Computed values

[GFN1-xTB (tight binding)] ZrS3 (space group P21/m), +1% biaxial strain in the (001) plane (remark: doubtful: it relaxed to a cell whose proportions differ from the given one's by over 8%): volume = 19 Å³ per atom